Calculated properties

r²SCAN+rVV10 run on bare amorphous InGaZnO4, C atom (in C4H10In; bonded to 2 H, C and In; one of 2 alike) of reacted InEt3 (split into C4H10In (on O) and C2H5 (on In)), coverage 0.86 per nm² (remark: one small patch, and a learned potential made the glass; other products may be lower) finished: interatomic distance between bonded C and H atoms = 1.09 Å, bonded C–C distance = 1.52 Å, interatomic distance between bonded C and In atoms = 2.17 Å, z − z(top heavy atom of the adsorbate-free surface) = 2.5 Å
r²SCAN ΔSCF on r²SCAN+rVV10 geometries run on Mo(110), with half a layer of O in threefold hollows (2×1), C atom (bonded to 3 H and C; one of 2 alike) of intact adsorbed iPrOH, coverage 0.89 per nm² (remark: not checked against measurements; the hole is probably overscreened in this small cell) finished: core-level C 1s binding-energy shift (relative to C bonded to 3 H and C in gaseous iPrOH, after adding the adsorbate-free surface's work function) = -0.26 eV, final-state (screening) part of the C 1s shift (relative to C bonded to 3 H and C in gaseous iPrOH, after adding the adsorbate-free surface's work function) = -1.59 eV
r²SCAN+rVV10 run on Ru(0001) surface with a 1/4 ML p(2×2) oxygen adlayer in hcp hollow sites, O atom (bonded to C) of intact adsorbed CO2, at a coverage of 0.99/nm² finished: interatomic distance between bonded O and C atoms = 1.15 Å, z − z(top heavy atom of the adsorbate-free surface) = 2.5 Å
harmonic transition-state theory on optB88-vdW//rev-vdW-DF2 run on bond scission of adsorbed Si2H6 that gives SiH3SiH2* and H* on copper (111) (remark: the same calculation in rev-vdW-DF2 missed its lab check on barriers; it probably has a faster way to split) finished: log10 k_b (s⁻¹ per site, unit coverages) at 300 °C = 11.7, log10 of the reactive sticking probability at 300 °C = 0.0
r²SCAN+rVV10 run on P4mm PbTiO3(001) slab between two RuO2-terminated SrRuO3(001) electrodes held at the same potential, 21 cation planes thick, ending in PbO, cubic perovskite SrRuO3 strained to fit the film, abrupt single-domain model, at the interface that the polarization points away from (remark: not checked against measurements) finished: areal density of contacts between oxygen in the film and ruthenium in the electrode = 6.6 per nm², shortest O(film)–Ru(electrode) distance = 1.93 Å, ⟨d⟩ of O(film)–Ru(electrode) contacts = 1.93 Å
harmonic transition-state theory on optB88-vdW//rev-vdW-DF2 run on dissociation of adsorbed W(OH) into adsorbed W and adsorbed OH on the Si-terminated (112) surface of tetragonal WSi2 (remark: the same calculation in rev-vdW-DF2 missed its lab check on barriers) finished: lg(k_fwd/s⁻¹) at 200 °C = -6.0, lg(k_fwd/s⁻¹) at 300 °C = -2.8, lg(k_fwd/s⁻¹) at 400 °C = -0.6, log10 k_b (s⁻¹ per site, unit coverages) at 300 °C = 3.0
B3LYP-D4/C-PCM run on first intermediate in the aqueous cleavage of the Si-N bond of SiF3-NHSiH3 (a cluster model of silicon nitride) by acid hydrolysis with H3O⁺, 3 further explicit waters, etchant at 1 mol/L, associative path; at this point: adduct finished: Si-N bond distance (bond to the leaving group) = 1.723 Å, interatomic distance between Si and O in the new bond = 1.934 Å, ∠(new bond, bond to LG) = 88 deg
r²SCAN+rVV10 run on clean (100) surface of TiN, reaction Si(nPr)(OMe)3 → C6H15O3Si* + H* (by C-H scission, with the H going to the surface's N; Si(nPr)(OMe)3 = trimethoxy(propyl)silane), 1.16 nm² surface unit cell (remark: not checked against measurements) finished: adsorbed-product state energy with respect to the isolated reactants = -1.08 eV